DFT results

formula & space group & functional & result \\
\hline
In$_{3}$Al$_{5}$P$_{8}$ & #156 & r²SCAN & calculated density 3.377 g cm⁻³; nearest-neighbor distance averaged over all atoms 2.407 angstrom; lattice parameter a 3.971 angstrom; c-axis lattice parameter 26.19 angstrom; ⟨d⟩ from the P site to its 4 NNs 2.441 angstrom \\
EuNaInHg & P4/nmm & GGA-PBE & calculated density 7.229 g cm⁻³; nearest-neighbor distance averaged over all atoms 3.306 angstrom; lattice parameter a 5.332 angstrom; c-axis lattice parameter 7.924 angstrom; ⟨d⟩ from the Eu site to its 14 NNs 3.541 angstrom \\